Task: estimate the r2SCAN+rVV10 result for polar Pca2₁ HfO<sub>2</sub> containing Ba on 6.25% of cation sites together with compensating O-site vacancies on 3.12% of O sites ((111)-oriented film at +2% biaxial strain, single Hf<sub>30</sub>Ba<sub>2</sub>O<sub>62</sub> special quasirandom structure).
Answer: effective coordination number of Ba 7.3, mean bond length of Ba 2.638 Å, effective coordination number of Hf 6.4, mean bond length of Hf 2.128 Å, effective coordination number of O 3.2 and mean bond length of O 2.131 Å

Q: What does r2SCAN+rVV10 give for Ba-doped m-Hf<sub>0.75</sub>Zr<sub>0.25</sub>O<sub>2</sub> (P21/c), 6.25 cat% Ba, with 3.12% compensating O vacancies (no applied stress, one SQS realization with cell contents Hf<sub>23</sub>Zr<sub>7</sub>Ba<sub>2</sub>O<sub>62</sub>)?
A: The effective coordination number of Ba is 5.8, the mean bond length of Ba is 2.564 Å, the effective coordination number of Hf is 6.6, the mean bond length of Hf is 2.125 Å, the effective coordination number of Zr is 6.3 and the mean bond length of Zr is 2.129 Å.